[DFT (PBEsol)] alpha-Al2O3 (R-3c), F on O's site, charge -1, F relaxed off the site, like an interstitial beside a vacancy: 2nd shortest F–O distance, counting neighbors of F and of its unrelaxed position = 2.28 Å, longitudinal force constant between F and the 2nd nearest of the O atoms neighboring it or its starting site = 6.0 eV/Å², F–O distance for the 3rd nearest O atom among the neighbors of F and of its initial site = 2.29 Å, k_stretch(F–O) for the 3rd closest O to F among those adjacent to it or to its initial site = 6.4 eV/Å², F–Al distance for the 3rd nearest Al atom among the neighbors of F and of its initial site = 2.37 Å, k_stretch(F–Al) for the 3rd closest Al to F among those adjacent to it or to its initial site = 0.1 eV/Å²